DFT results

With B2GP-PLYP-D3(BJ)//ωB97X-D3(BJ), we obtain for the gas-phase ion-pair dissociation e⁻ + VBr4 → VBr3⁺ + Br⁻ + e⁻ (remark: not checked against measurements) a thermochemical threshold energy at 0 K of 8.08 eV.